Calculated properties

AK13 run on HgCd4SeTe4 (R3m), +0.75% biaxial strain in the (0001) plane finished: calculated lowest direct band-gap energy E_dir = 0.953 eV
r2SCAN+SOC run on Ga2Se2Te (I41md), -0.5% uniaxial strain along [001] finished: calculated lowest direct band-gap energy E_dir = 2.004 eV
r2SCAN0 run on BaPb2F6 (Immm), at 5 GPa finished: calculated lowest direct band-gap energy E_dir = 7.259 eV
DD-r2SCANH run on KZn4P2As (P4/mmm), on the lattice of RbZn4P2As finished: calculated lowest direct band-gap energy E_dir = 1.177 eV
TM run on SO2 (P21), at 3 GPa finished: calculated lowest direct band-gap energy E_dir = 2.986 eV
DFT-HSE06 run on YCa2SbO6 (R3) finished: calculated lowest direct band-gap energy E_dir = 5.876 eV
SOGGA run on ScGaAl2N4 (R3m) finished: calculated lowest direct band-gap energy E_dir = 2.688 eV
DFT-HSE06 run on alpha-PbO2-type GeO2 (Pbcn) finished: calculated lowest direct band-gap energy E_dir = 4.064 eV [lab value: GeO2 (rutile, P42/mnm): band gap 4.68 eV]
DFT-HSE06 run on MgZn3Se2Te2 (P3m1), on the lattice of CdZn3Se2Te2 finished: calculated lowest direct band-gap energy E_dir = 1.397 eV
DFT-r2SCAN run on MgZn5O6 (P-3m1), -0.5% uniaxial strain along [0001] finished: calculated lowest direct band-gap energy E_dir = 1.998 eV
DSH run on CsRb3I8 (Cm) finished: calculated lowest direct band-gap energy E_dir = 2.131 eV
DSH run on HgZn4SeTe4 (Cm), -0.75% biaxial strain in the (001) plane finished: calculated lowest direct band-gap energy E_dir = 1.620 eV
DFT-r2SCAN run on MgIn2SnAs4 (I-42m), at 2 GPa finished: calculated lowest direct band-gap energy E_dir = 0.772 eV
DFT-r2SCAN run on NaBaOH (P4/nmm) finished: calculated lowest direct band-gap energy E_dir = 2.573 eV
DFT-HSE06 run on CsRbK2Cl4 (P2/m) finished: calculated lowest direct band-gap energy E_dir = 6.177 eV, G_VRH = 8.11 GPa, E_VRH = 20.66 GPa, ν_H = 0.274, longitudinal acoustic velocity (polycrystalline average) = 3.209 km s⁻¹, transverse sound velocity v_t of the polycrystalline aggregate = 1.790 km s⁻¹
SCAN+rVV10 run on Ruddlesden-Popper Sr2TiO4 (I4/mmm), +0.5% biaxial strain in the (110) plane finished: calculated lowest direct band-gap energy E_dir = 2.631 eV